When a Mg monomer on Cu(110) is calculated with r2SCAN+rVV10 (remark: this method missed its lab check on barriers; a lower route may have been missed), the exchange diffusion barrier with a surface atom is 0.326 eV.